{"formula": "bare Cu(111)", "case": "C atom (bonded to 2 H and 2 C; one of 2 alike) of intact adsorbed (di-sec-butylamino)silane, coverage 1.14 per nm²", "xc": "r²SCAN ΔSCF on r²SCAN+rVV10 geometries", "remark": "its lab check passed, but had no case like this", "core-level C 1s binding energy (from the Fermi level, calibrated to one measured line) [eV]": 284.64}
{"formula": "the reaction MoO2(acac)2* → MoO(acac)2* + O* on Mo(321) precovered with 5.4 Si per nm²", "case": "1.67 nm² cell, acac: acetylacetonate", "xc": "optB88-vdW//rev-vdW-DF2", "remark": "the same calculation in rev-vdW-DF2 missed its lab check on clean surfaces' barriers; the clean surface was searched harder than the layer; it binds differently on the clean surface", "energy of the transition state less that on the clean surface, both relative to the gas [eV]": 2.38}
{"formula": "polar o-phase (Pca21) ZrO2 (011) film with 8 layers of metal ions and vacuum on both sides", "case": "polar axis ∥ c, biaxial strain ε = -1.5%, uncapped", "xc": "one-shot HSE06 on r²SCAN+rVV10 orbitals and geometries", "remark": "not checked against measurements; includes the effect of the field from its faces' net charge; it may have no barrier to the lower form; only metastable", "excess energy per surface area (mean of both faces, relative to the equally strained crystal) [J/m²]": 1.718, "energy relative to the bulk monoclinic (P21/c) phase without strain [meV per cation]": 569.0}
{"formula": "the reaction CH2C(CH)CH2* → CH2CCH* + CH2* on Hf/N-terminated HfN(100)", "xc": "rev-vdW-DF2", "remark": "this method missed its lab check", "activation barrier from the adsorbed reactant [eV]": 1.67}
{"formula": "gaseous TiMeF2", "case": "name: difluoro(methyl)titanium", "xc": "G0W0@ωB97X-D3(BJ)//ωB97X-D3(BJ)", "remark": "not checked against measurements", "binding energy of occupied level 1 (counted from the highest, with levels of like energy grouped) [eV]": 8.9, "binding energy of occupied level 2 (counted from the highest, with levels of like energy grouped) [eV]": 10.5, "binding energy of occupied level 3 (counted from the highest, with levels of like energy grouped) [eV]": 10.6, "binding energy of occupied level 4 (counted from the highest, with levels of like energy grouped) [eV]": 14.2, "binding energy of occupied level 5 (counted from the highest, with levels of like energy grouped) [eV]": 14.2, "binding energy of occupied level 6 (counted from the highest, with levels of like energy grouped) [eV]": 14.7}
{"formula": "gaseous NbF5(thf)", "case": "name: pentafluoro(tetrahydrofuran)niobium", "xc": "G0W0@ωB97X-D3(BJ)//ωB97X-D3(BJ)", "remark": "not checked against measurements", "binding energy of occupied level 13 (counted from the highest, with levels of like energy grouped) [eV]": 16.4, "binding energy of occupied level 14 (counted from the highest, with levels of like energy grouped) [eV]": 16.6, "binding energy of occupied level 15 (counted from the highest, with levels of like energy grouped) [eV]": 16.8, "binding energy of occupied level 16 (counted from the highest, with levels of like energy grouped) [eV]": 17.1, "binding energy of occupied level 17 (counted from the highest, with levels of like energy grouped) [eV]": 18.3, "binding energy of occupied level 18 (counted from the highest, with levels of like energy grouped) [eV]": 18.5}
{"formula": "OCCH2CC(O)O* → CH2CC(O)O* + CO* on Ir(100)", "xc": "rev-vdW-DF2", "C-C distance in the transition state (breaking bond) [Å]": 2.06, "magnitude of the transition state's imaginary frequency (rigid slab) [cm-1]": 509, "net Bader charge on the adsorbate in the transition state [e]": -0.83, "zero-point correction to the forward barrier [eV]": -0.08}
{"formula": "reaction Zr(CH3NCH2)* → Zr* + CH3NCH2* on Al-terminated D023-ZrAl3(110)", "xc": "RPBE//rev-vdW-DF2", "remark": "this method puts whole depositions too far uphill", "reaction energy (each species adsorbed separately) [eV]": 0.80}
{"formula": "surface reaction Ta(CH3)(NH)Cl* → Ta(NH)Cl* + CH3* on the N termination of ε-phase TaN(10-11)", "xc": "rev-vdW-DF2", "Ta-C distance in the transition state (breaking bond) [Å]": 3.05, "magnitude of the transition state's imaginary frequency (rigid slab) [cm-1]": 170, "net Bader charge on the adsorbate in the transition state [e]": -0.74, "zero-point correction to the forward barrier [eV]": -0.01}
{"formula": "gaseous Ti(CH3)3Br", "xc": "ωB97X-D3(BJ)", "dipole moment [D]": 2.21}
{"formula": "reaction Mo(CH3C(CH2)(CH3)N)((CH3)3CN)(N(CH3)2)2* → Mo((CH3)3CN)(N(CH3)2)2* + CH3C(CH2)(CH3)N* on Mo/N-terminated β-Mo2N(001)", "xc": "RPBE//rev-vdW-DF2", "activation barrier from the adsorbed reactant [eV]": 1.09}
{"formula": "clean anatase TiO2 (101) surface", "case": "reaction AlMe2(OiPr) → AlMe(OiPr)* + Me* (dissociative adsorption), 1.16 nm² surface cell", "xc": "RPBE//r²SCAN+rVV10", "remark": "not checked against measurements", "adsorption energy before reaction (negative if bound) [eV]": -0.75, "reaction energy (from the separated reactants to the product) [eV]": -0.76, "reaction energy (from the separated reactants to the product, at the best site found) [eV]": -0.72}